Compound & Case & Method & Smallest bond length between Ir of the adsorbate and Al of the surface [Å] & Shortest Ir-Ir bond length at the adsorbate/surface interface [Å] & Smallest bond length between C of the adsorbate and Ir of the surface [Å] & Smallest bond length between Cl of the adsorbate and Ir of the surface [Å] & Smallest bond length between Cl of the adsorbate and Al of the surface [Å] & Longest intra-adsorbate Ir-C bond length [Å] \\
\hline
IrCl(CO)3 adsorbed on Al/Ir-terminated IrAl(110) precovered with 3.9 C2H5 per nm² & 1.02 nm² cell & rev-vdW-DF2 & 2.61 & 2.79 & 2.04 & 2.50 & 2.71 & 2.03 \\